Simulation summary

| Crystal | Space group | Case | Method | Remark | Result |
|---|---|---|---|---|---|
| hydroxylated (0001) surface of α-Al2O3 with a bridging OH density of 15.3 nm⁻² | - | N atom (in C4H12NSi; bonded to H, C and Si; accepting an H bond from O) of the adsorbed product of the step O-H* + SiH2(NHtBu)2 → O-SiH2(NHtBu)* + tBuNH2, coverage 0.73 per nm² | PBEsol ΔSCF on r2SCAN+rVV10 geometries | not checked against measurements; the product may have lower forms | core-level N 1s binding-energy shift (relative to N bonded to H, C and Si in gaseous SiH2(NHtBu)2) -0.87 eV |
| decomposition of adsorbed cyclo[CH(O)CHCH2CH2CHCH] to adsorbed 1,3-cyclohexadiene and adsorbed O on Ir(211) | - | chd: 1,3-cyclohexadiene | rev-vdW-DF2 | this method missed its lab check | barrier height from the adsorbed reactant to the transition state 0.92 eV |
| OH-terminated amorphous HfO2 (6.7 OH nm⁻²) | - | reaction [C4H10O3P]H* + Hf(NMe2)4 → [C4H10O3P]Hf(NMe2)3* + HNMe2 (Hf(NMe2)4 = tetrakis(dimethylamido)hafnium) at a full inhibitor layer of butylphosphonic acid (bound by BuPO3H2 + OH* → PC4H10O3* + H2O; 3.3 per nm²), 1.19 nm² cell | r2SCAN+rVV10 | not checked against measurements; one patch of a glass that a learned potential made | ΔE_rxn (separated reactants → adsorbed products) -1.36 eV |
| am-InGaZnO4 | - | O atom (bonded to 2 Ga and 1 Zn at 1.83 to 1.95 Å), defect-free, quenched sample 1 | r2SCAN with semicore states | such values missed their lab check; a learned potential made the glass | ¹⁷O quadrupole coupling constant (C_Q) 4.97 MHz |
| solid C22H49N3Si3 (SMILES C[Si](C)(C)N(C(=NC1CCCCC1)N([Si](C)(C)C)[Si](C)(C)C)C1CCCCC1) | - | molecular crystal, space group P-1, 2 formula units per primitive cell | rev-vdW-DF2 | this method missed its lab check on differences between like compounds; probably too high, as the crystal has no thermal expansion or disorder | entropy change from crystal to vapour at 298 K and a pressure of 1 bar 241 J/(mol K) |
| diamond cubic Si | Fd-3m | Zn on Si's site next to Zn on Si's site, charge -1, spin 1/2, about C2h symmetry, nucleus: Si with 4 Si at 2.35 to 2.36 Å, 3.81 Å from the atom with the most spin, mean of 4 alike | HSE | probably depends on the cell's size; the isotropic part lacks core polarization | ²⁹Si isotropic hyperfine coupling constant -5.02 MHz; anisotropic ²⁹Si hyperfine constant b (A∥ = a + 2b) -2.59 MHz |
| gaseous YHCl2 | - | - | PBE0-D3(BJ) | - | permanent dipole moment 0.34 D; energy of the highest-lying occupied molecular orbital -7.75 eV; computed H-L gap 5.14 eV; zero-point vibrational energy 16.8 kJ mol⁻¹; standard molar entropy S°_m(298 K) 322 J/(mol K); wavenumber of the strongest IR-active mode in the harmonic approximation 1506 cm⁻¹ |
| amorphous SiO2 with a surface OH density of 4.1 nm⁻² | - | intact adsorbed AlMeCl2, coverage 0.69 per nm² | r2SCAN on r2SCAN+rVV10 geometries | one small patch, and a learned potential made the glass; the surface is metastable, as it has a lower form | ΔE_vac relative to the adsorbate-free surface 0.45 eV |
| the reaction Ru(acac)2(CO)2(g) + 6 Zn(C2H5)2(g) → Ru(s) + 6 Zn(g) + 15 C2H4(g) + 6 CO(g) + 7 H2(g) | - | acac: acetylacetonate | r2SCAN+rVV10//rev-vdW-DF2 | this method missed its lab check, putting depositions too far uphill | reaction energy (electronic) 26.19 eV; Gibbs free energy of reaction at 200 °C and 1 bar partial pressure of each gas 6.33 eV; Gibbs free energy of reaction at 300 °C and 1 bar partial pressure of each gas 2.72 eV; Gibbs free energy of reaction at 400 °C and 1 bar partial pressure of each gas -0.86 eV |
| the reaction SiH3Br* → SiH2Br* + H* on W(110) | - | - | optB88-vdW//rev-vdW-DF2 | the same calculation in rev-vdW-DF2 missed its lab check; it probably has a faster way to split | barrier height from the adsorbed reactant to the transition state 0.02 eV; TS energy vs. gas-phase reactant -2.54 eV |
| gas-phase dissociation WF5(NHMe)⁺ → WF4(NHMe)⁺ + F | - | - | ωB97M-V//ωB97X-D3(BJ) | not checked against measurements; the ion is at best metastable | 0 K dissociation energy 3.03 eV |
| interstitial H in amorphous In-Ga-Zn oxide (In:Ga:Zn = 1:1:4) | - | mean over O sites bonded to 2 Ga + 2 Zn | r²SCAN | a learned potential made the glass; not checked against measurements | ΔE vs the average O site for the +1 charge state 0.51 eV |